MgBrF (Pmmn, orthorhombic)
functional: r²SCAN+rVV10
net moment: 0.00 μB/atom

KZn4BiAs2 (R-3m, rhombohedral)
functional: r2SCAN meta-GGA
net moment: 0.00 μB/atom